Calculated properties

| crystal | case | functional | contribution of platinum 5d atomic orbitals to the molecular orbital that loses an electron on vertical ionization [%] | contribution of carbon 2p atomic orbitals to the molecular orbital that loses an electron on vertical ionization [%] | contribution of carbon 2s atomic orbitals to the molecular orbital that loses an electron on vertical ionization [%] | contribution of oxygen 2p atomic orbitals to the molecular orbital that loses an electron on vertical ionization [%] | contribution from outside the free atoms' occupied shells to the orbital emptied by vertical ionisation [%] | root-mean-square (RMS) radius of the orbital from which the electron is removed in vertical ionization [Å] |
|---|---|---|---|---|---|---|---|---|
| gaseous Pt(CO)3 | name: tricarbonylplatinum | ωB97M-V//ωB97X-D3(BJ) | 52 | 16 | 15 | 13 | 5 | 1.7 |